Simulation summary

Calculations on TiSn3S4Se4 (space group C2/m) (-2.4% uniaxial strain along [001]) with r2SCAN yield a length of lattice vector a of 12.60 Å, a unit-cell parameter b of 7.711 Å, a c-axis lattice parameter of 7.147 Å, a ρ of 4.819 g cm⁻³, a mean NN distance of 2.555 Å and a shortest bond length from S to its first coordination sphere of 2.453 Å.
With PET-MAD-S 1.6 (machine-learned potential), we obtain for tetragonal Hf2Au (space group I4/mmm) (biaxially strained by -1.5% in the (001) plane) a lowest q = 0 optical phonon frequency ν_opt (minus sign if imaginary) of 87.00 cm⁻¹.
Calculations on rhombohedral Mo3Sb2 (space group R-3m) (P = 6 GPa) with revTPSS yield a calculated Eg of 0.0 eV.
With revTPSS, we obtain for monoclinic Sc2Ti2O7 (space group C2/m) (remark: doubtful: it includes the strain energy of another functional's geometry) a formation energy of -3.2 eV per atom.
Calculations on trigonal MgCuO2 (space group P3m1) with PBEsol yield a formation energy of -1.6 eV per atom.
With PBEsol, we obtain for rhombohedral MgZnO2 (space group R-3m) (+1% [1-100] uniaxial strain) (remark: without LO-TO splitting) a highest Γ-point phonon frequency of 532 cm⁻¹.
Calculations on tetragonal Pb2TiTaO6 (space group P4/mmm) (-0.5% [100] uniaxial strain) with PBE (remark: doubtful) yield a magnetic moment per atom of 0.1 μ_B/atom.
With r2SCAN, we obtain for orthorhombic IrCu3 (space group Cmmm) a d_max from Ir to its first coordination shell of 2.678 Å.